{"compound": "Ba5In4Te4S7", "space_group": "#44", "method": "r2SCAN+rVV10", "E_form [eV per atom]": -1.57}
{"compound": "SrxBa1−xWO4 (x = 0.5)", "space_group": "#88", "system": "statistically disordered mixed crystal", "method": "r²SCAN", "E_form [eV per atom]": -2.88}